Calculated properties

Within r2SCAN, Ag₂SrLi (space group P6₃/mmc) is found to have a transport spin polarization (negative if minority spins dominate) of 0.00 %, a minimum plasma frequency over all directions of 4.80 eV, a maximum directional plasma frequency ωp,max of 4.83 eV, a ρλ of 16.9 10⁻¹⁶ Ω m², a ρ0λ along the optimal transport axis of 16.8 10⁻¹⁶ Ω m² and a highest ρλ among the transport axes of 16.9 10⁻¹⁶ Ω m².
Pt2AgGa (space group P4/mmm) was studied in r2SCAN, where its transport spin polarization (negative if minority spins dominate) equals 0.00 %, its minimum plasma frequency over all directions equals 6.62 eV, its maximum directional plasma frequency ωp,max equals 7.59 eV, its ρλ equals 12.2 10⁻¹⁶ Ω m², its ρ0λ along the optimal transport axis equals 9.9 10⁻¹⁶ Ω m² and its highest ρλ among the transport axes equals 13.9 10⁻¹⁶ Ω m².
SnAsTe₃ (space group R3m) was studied in r2SCAN+rVV10, where its transport spin polarization (negative if minority spins dominate) equals 0.00 %, its vF (rms) equals 5.39 10⁵ m/s, its minimum plasma frequency over all directions equals 3.16 eV, its ρλ equals 25.0 10⁻¹⁶ Ω m², its ρ0λ along the optimal transport axis equals 24.3 10⁻¹⁶ Ω m² and its highest ρλ among the transport axes equals 26.8 10⁻¹⁶ Ω m².
Within r2SCAN, SbTe₂ (space group P3̄m1) is found to have a transport spin polarization (negative if minority spins dominate) of 0.00 %, a minimum plasma frequency over all directions of 6.95 eV, a maximum directional plasma frequency ωp,max of 8.13 eV, a ρλ of 10.2 10⁻¹⁶ Ω m², a ρ0λ along the optimal transport axis of 8.7 10⁻¹⁶ Ω m² and a highest ρλ among the transport axes of 11.1 10⁻¹⁶ Ω m².
Nb₅Sr₂O₉ (space group P4/mmm) was studied in r2SCAN, where its transport spin polarization (negative if minority spins dominate) equals 0.00 %, its minimum plasma frequency over all directions equals 1.33 eV, its maximum directional plasma frequency ωp,max equals 3.66 eV, its ρλ equals 29.9 10⁻¹⁶ Ω m², its ρ0λ along the optimal transport axis equals 21.4 10⁻¹⁶ Ω m² and its highest ρλ among the transport axes equals 141.3 10⁻¹⁶ Ω m².
Sn₅SbTe₄ (space group I4/m) was studied in r2SCAN+rVV10, where its transport spin polarization (negative if minority spins dominate) equals 0.00 %, its vF (rms) equals 6.96 10⁵ m/s, its minimum plasma frequency over all directions equals 3.64 eV, its ρλ equals 25.0 10⁻¹⁶ Ω m², its ρ0λ along the optimal transport axis equals 19.7 10⁻¹⁶ Ω m² and its highest ρλ among the transport axes equals 28.8 10⁻¹⁶ Ω m².
Within r2SCAN, Al₂V₅C₃ (space group R3̄m) is found to have a transport spin polarization (negative if minority spins dominate) of 0.00 %, a minimum plasma frequency over all directions of 1.28 eV, a maximum directional plasma frequency ωp,max of 4.12 eV, a ρλ of 15.5 10⁻¹⁶ Ω m², a ρ0λ along the optimal transport axis of 11.2 10⁻¹⁶ Ω m² and a highest ρλ among the transport axes of 69.2 10⁻¹⁶ Ω m².
Within r2SCAN+rVV10, PbInRh₃S₂ (space group R3̄m) is found to have a transport spin polarization (negative if minority spins dominate) of 0.00 %, a vF (rms) of 2.85 10⁵ m/s, a minimum plasma frequency over all directions of 0.30 eV, a ρλ of 727.6 10⁻¹⁶ Ω m², a ρ0λ along the optimal transport axis of 567.9 10⁻¹⁶ Ω m² and an ωp (E ∥ a) of 0.56 eV.
AuRh₃Ca₂ (space group R3̄m) was studied in r2SCAN, where its transport spin polarization (negative if minority spins dominate) equals 0.00 %, its minimum plasma frequency over all directions equals 1.82 eV, its maximum directional plasma frequency ωp,max equals 3.84 eV, its ρλ equals 19.0 10⁻¹⁶ Ω m², its ρ0λ along the optimal transport axis equals 14.5 10⁻¹⁶ Ω m² and its highest ρλ among the transport axes equals 48.0 10⁻¹⁶ Ω m².
Within r2SCAN, Al₄Ti₂C₅ (space group R3̄m) is found to have a transport spin polarization (negative if minority spins dominate) of 0.00 %, a minimum plasma frequency over all directions of 0.77 eV, a maximum directional plasma frequency ωp,max of 3.11 eV, a ρλ of 32.1 10⁻¹⁶ Ω m², a ρ0λ along the optimal transport axis of 22.2 10⁻¹⁶ Ω m² and a highest ρλ among the transport axes of 287.8 10⁻¹⁶ Ω m².
Within r2SCAN, BaMg5Al2 (space group Immm) is found to have a transport spin polarization (negative if minority spins dominate) of 0.00 %, a minimum plasma frequency over all directions of 4.03 eV, a maximum directional plasma frequency ωp,max of 4.29 eV, a ρλ of 19.6 10⁻¹⁶ Ω m², a ρ0λ along the optimal transport axis of 18.9 10⁻¹⁶ Ω m² and a highest ρλ among the transport axes of 21.0 10⁻¹⁶ Ω m².
Within r2SCAN, Bi₂Ba₂CsO₇ (space group I4/mmm) is found to have a transport spin polarization (negative if minority spins dominate) of 0.00 %, a minimum plasma frequency over all directions of 0.41 eV, a maximum directional plasma frequency ωp,max of 2.65 eV, a ρλ of 64.2 10⁻¹⁶ Ω m², a ρ0λ along the optimal transport axis of 44.7 10⁻¹⁶ Ω m² and a highest ρλ among the transport axes of 517.8 10⁻¹⁶ Ω m².
Within r2SCAN, TaGa (space group P4/mmm) is found to have a transport spin polarization (negative if minority spins dominate) of 0.00 %, a minimum plasma frequency over all directions of 6.23 eV, a maximum directional plasma frequency ωp,max of 6.75 eV, a ρλ of 10.2 10⁻¹⁶ Ω m², a ρ0λ along the optimal transport axis of 9.2 10⁻¹⁶ Ω m² and a highest ρλ among the transport axes of 10.8 10⁻¹⁶ Ω m².
AlMoZr (space group Imma) was studied in r2SCAN, where its transport spin polarization (negative if minority spins dominate) equals 0.00 %, its minimum plasma frequency over all directions equals 4.02 eV, its maximum directional plasma frequency ωp,max equals 4.38 eV, its ρλ equals 11.6 10⁻¹⁶ Ω m², its ρ0λ along the optimal transport axis equals 11.4 10⁻¹⁶ Ω m² and its highest ρλ among the transport axes equals 11.9 10⁻¹⁶ Ω m².
TlTi₃ (space group I4/mmm) was studied in r2SCAN, where its transport spin polarization (negative if minority spins dominate) equals 0.00 %, its minimum plasma frequency over all directions equals 1.65 eV, its maximum directional plasma frequency ωp,max equals 2.60 eV, its ρλ equals 26.2 10⁻¹⁶ Ω m², its ρ0λ along the optimal transport axis equals 22.2 10⁻¹⁶ Ω m² and its highest ρλ among the transport axes equals 40.8 10⁻¹⁶ Ω m².
Within r2SCAN, Y₂Se (space group R3̄m) is found to have a transport spin polarization (negative if minority spins dominate) of 0.00 %, a minimum plasma frequency over all directions of 2.04 eV, a maximum directional plasma frequency ωp,max of 2.37 eV, a ρλ of 34.9 10⁻¹⁶ Ω m², a ρ0λ along the optimal transport axis of 34.1 10⁻¹⁶ Ω m² and a highest ρλ among the transport axes of 35.3 10⁻¹⁶ Ω m².
Pd₄Si (space group Cmmm) was studied in r2SCAN, where its transport spin polarization (negative if minority spins dominate) equals 0.00 %, its minimum plasma frequency over all directions equals 4.62 eV, its maximum directional plasma frequency ωp,max equals 6.08 eV, its ρλ equals 12.1 10⁻¹⁶ Ω m², its ρ0λ along the optimal transport axis equals 10.0 10⁻¹⁶ Ω m² and its highest ρλ among the transport axes equals 16.7 10⁻¹⁶ Ω m².
Ga₃SrGe (space group I4mm) was studied in r2SCAN+rVV10, where its transport spin polarization (negative if minority spins dominate) equals 0.00 %, its vF (rms) equals 9.89 10⁵ m/s, its minimum plasma frequency over all directions equals 2.30 eV, its ρλ equals 19.0 10⁻¹⁶ Ω m², its ρ0λ along the optimal transport axis equals 14.1 10⁻¹⁶ Ω m² and its highest ρλ among the transport axes equals 63.5 10⁻¹⁶ Ω m².
Within r2SCAN+rVV10, Sc2Pd (space group Fd-3m) is found to have a transport spin polarization (negative if minority spins dominate) of 0.00 %, a vF (rms) of 0.95 10⁵ m/s, a minimum plasma frequency over all directions of 0.90 eV, a ρλ of 62.5 10⁻¹⁶ Ω m², a ρ0λ along the optimal transport axis of 62.5 10⁻¹⁶ Ω m² and a highest ρλ among the transport axes of 62.5 10⁻¹⁶ Ω m².
Within r2SCAN, AlRa₂ (space group C2/m) is found to have a transport spin polarization (negative if minority spins dominate) of 0.00 %, a minimum plasma frequency over all directions of 1.81 eV, a maximum directional plasma frequency ωp,max of 2.43 eV, a ρλ of 30.3 10⁻¹⁶ Ω m², a ρ0λ along the optimal transport axis of 23.4 10⁻¹⁶ Ω m² and a highest ρλ among the transport axes of 38.2 10⁻¹⁶ Ω m².
Within r2SCAN, RhOsSc₂ (space group Fm3̄m) is found to have a transport spin polarization (negative if minority spins dominate) of 0.00 %, a minimum plasma frequency over all directions of 6.87 eV, a maximum directional plasma frequency ωp,max of 6.87 eV, a ρλ of 8.6 10⁻¹⁶ Ω m², a ρ0λ along the optimal transport axis of 8.6 10⁻¹⁶ Ω m² and a highest ρλ among the transport axes of 8.6 10⁻¹⁶ Ω m².
InZrPd₂ (space group Fm3̄m) was studied in r2SCAN, where its transport spin polarization (negative if minority spins dominate) equals 0.00 %, its minimum plasma frequency over all directions equals 4.42 eV, its maximum directional plasma frequency ωp,max equals 4.42 eV, its ρλ equals 12.0 10⁻¹⁶ Ω m², its ρ0λ along the optimal transport axis equals 12.0 10⁻¹⁶ Ω m² and its highest ρλ among the transport axes equals 12.0 10⁻¹⁶ Ω m².
Within r2SCAN, Mg4AuSn (space group Pnma) is found to have a transport spin polarization (negative if minority spins dominate) of 0.00 %, a minimum plasma frequency over all directions of 3.77 eV, a maximum directional plasma frequency ωp,max of 5.90 eV, a ρλ of 17.7 10⁻¹⁶ Ω m², a ρ0λ along the optimal transport axis of 12.6 10⁻¹⁶ Ω m² and a highest ρλ among the transport axes of 23.2 10⁻¹⁶ Ω m².
Ti₂S (space group Pnnm) was studied in r2SCAN, where its transport spin polarization (negative if minority spins dominate) equals 0.00 %, its minimum plasma frequency over all directions equals 1.86 eV, its maximum directional plasma frequency ωp,max equals 2.66 eV, its ρλ equals 23.0 10⁻¹⁶ Ω m², its ρ0λ along the optimal transport axis equals 15.4 10⁻¹⁶ Ω m² and its highest ρλ among the transport axes equals 31.8 10⁻¹⁶ Ω m².